DFT results

When MgRu2Sn in P4/mmm is calculated with r2SCAN, the interband ε2 (0.5 eV) is 48, the interband ε2 (0.75 eV) is 17, the interband ε2 (1 eV) is 9.9, the interband ε2 (1.25 eV) is 6.5, the interband ε2 (1.5 eV) is 4.9 and the interband ε2 (2 eV) is 8.1.
We ran r2SCAN on Ca2ZrO4 in Pbam and found that its field gradient Vzz (Ca) is -2.70 ×10²¹ V/m², its field gradient's asymmetry (Ca) is 0.74, its quadrupole coupling size (Ca) is 2.66 MHz, its highest NQR line (Ca) is 0.537 MHz, its field gradient Vzz (Zr) is 10.8 ×10²¹ V/m² and its field gradient's asymmetry (Zr) is 0.78.
When Pd4Pt3 in C2/m is calculated with r2SCAN, the computed band gap with spin-orbit coupling is 0.00 eV.
We ran HSE06 on CsAgPuBr5 in C2/c and found that its computed band gap is 3.18 eV.
When Hf2ZrPd3 in Cmmm is calculated with r2SCAN, the net magnetic moment is 0.00 μB per atom.
When K2EuGeSe5 in P21/c is calculated with r2SCAN+rVV10, the electrons per atom (filled shells, K 3p) is 6.0, the band centre from the valence band top (filled shells, K 3p) is -15.28 eV, the electrons per atom (filled shells, Eu 5d) is 1.4, the electrons per atom (filled shells, Eu 4f) is 6.9, the band centre from the valence band top (filled shells, Eu 4f) is -0.11 eV and the electrons per atom (filled shells, Ge 4s) is 1.3.
When ordered Hf0.5Zr0.5S3 in Pm is calculated with r2SCAN+rVV10, the bulk over shear modulus is 1.62, the longitudinal sound speed is 4.16 km/s, the transverse sound speed is 2.42 km/s, the mean sound speed is 2.69 km/s, the Debye temperature is 291 K and the minimum lattice thermal conductivity is 0.66 W/(m K).
When Hf6O in P-31m is calculated with r2SCAN, the reflectance (450 nm) is 53 %, the reflectance (550 nm) is 54 %, the reflectance (633 nm) is 50 % and the reflectance (650 nm) is 50 %.